Simulation summary

Crystal	Case	Method	Remark	Impurity segregation energy with respect to the substitutional position in bulk Cu (negative = attractive) [eV]
W impurity at the Σ7 (321)[-111] symmetric tilt grain boundary of face-centered cubic Cu	Cu substitutional site, 0.5 Å off the boundary plane, 1 solute/0.96 nm²	r2SCAN meta-GGA	this method missed its lab check	-0.39